DFT (r2SCAN) gives Sn substituting for Bi in PtPb3Bi (space group P42/mnm) (1 in 8) a unit cell dimension a of 11.52 angstrom, a unit-cell edge length c of 4.153 angstrom, a doped-site bond distance d_avg, averaged over the 2 nearest neighbours of 2.742 angstrom and a relative change in mean atomic volume of -0.629 %.
DFT (r2SCAN) gives As replacing N in SrNbNO₂ (space group No. 99) (on 1 of 8 sublattice sites) a unit cell dimension a of 3.918 angstrom, a unit-cell edge length c of 4.797 angstrom, an average distance from the impurity site to its closest neighbour of 2.345 angstrom and a relative change in mean atomic volume of 4.856 %.